Simulation summary

In3PAs2 (space group P3m1), +3% biaxial strain in the (0001) plane, other dimensions held
functional: RPBE
total energy per atom referenced to zero strain: 18.09 meV atom⁻¹
mean in-plane normal stress in the tension-positive convention: 2.979 GPa

ordered In<sub>1.5</sub>Ga<sub>0.5</sub>O<sub>3</sub> (space group R3), -3% biaxial strain in the (0001) plane
functional: DFT (PBE)
remark: doubtful
total energy per atom referenced to zero strain: 24.01 meV atom⁻¹

MoReTe<sub>4</sub> (space group P-6m2)
functional: DFT (PBE)
density of states within about 0.2 eV of the Fermi energy: 0.468 states/eV per atom
degree of spin polarisation around E<sub>F</sub>: 47.95 %
largest local magnetic moment (spin contribution): 0.800 μB

ordered W<sub>0.5</sub>Mo<sub>0.5</sub> (space group Cmmm), -1% biaxial strain in the (100) plane
functional: DFT (PBE)
density of states within about 0.2 eV of the Fermi energy: 0.528 states/eV per atom
total energy per atom referenced to zero strain: 5.720 meV atom⁻¹
mean in-plane normal stress in the tension-positive convention: -5.695 GPa

GaSbP2 (space group P-4m2)
functional: optB88-vdW
density of states within about 0.2 eV of the Fermi energy: 0.444 states/eV per atom
average electron speed at the Fermi level: 4.971 10⁵ m/s

FeNi<sub>2</sub> (space group Fmmm)
functional: DFT (PBEsol)
density of states within about 0.4 eV of the Fermi energy: 1.024 states/eV per atom
degree of spin polarisation around E<sub>F</sub>: -49.37 %
largest local magnetic moment (spin contribution): 2.667 μB

InBPSb (space group R3m)
functional: PBE+D3(BJ)
harmonic mean of the directional hole effective masses: 0.152 m_0

RuPt (space group P4/mmm)
functional: r2SCAN+rVV10
lowest zone-center optical phonon frequency (negative if imaginary): 160.5 cm^-1

ordered Ge<sub>0.5</sub>Si<sub>0.5</sub>O<sub>2</sub> (space group P321), +2% uniaxial strain along [0001], other dimensions held
functional: DFT (PBEsol)
average distance from each atom to its closest neighbor: 1.686 Å
shortest Si nearest-neighbour distance: 1.632 Å
maximum first-shell bond length around silicon: 1.633 Å

NaCl-type MgTe
functional: DFT (LDA)
remark: without LO-TO splitting
top zone-centre optical mode: 150 cm^-1
expt.: MgTe (phase not stated): zone-centre TO phonon 235 cm⁻¹ (300 K, Raman spectroscopy)

ScBiO<sub>2</sub>Te (space group I4mm)
functional: MACE-MPA-0 (machine-learned potential)
formation energy from the elements: -1.92 eV per atom

B2 CoAl
functional: DFT (PBEsol)
atomic volume: 11.3 Å³/atom

Au3In (space group Fm-3m)
functional: DFT (PBEsol)
theoretical electronic band gap: 0.00 eV

GeSe, sheet, +3% biaxial strain in its plane
functional: DFT (PBEsol)
lowest zone-center optical phonon frequency (negative if imaginary): 66.57 cm^-1

CsAgO (space group I4/mmm), started as I4/m
functional: SevenNet-l3i5 (machine-learned potential)
formation energy from the elements: -0.78 eV per atom

Mo2Se3Te (space group Imm2), +1.5% biaxial strain in the (010) plane
functional: rev-vdW-DF2
atomic volume: 22.2 Å³/atom